interstitial C at the Σ5 (310)[001] symmetric tilt grain boundary in fcc Cu, one C atom per 0.20 nm² of boundary, pulled along its normal at 0 K with the lateral lattice held, 40-site bicrystal 3.6 Å across at its narrowest with boundaries 12 Å apart, strain counted from the clean bicrystal's length | r2SCAN (remark: not fully relaxed) | largest void radius r_void to the nearest atomic center at ε = 27%: 2.9 Å | greatest lateral slip between neighboring atoms at 27% applied strain: 2.4 Å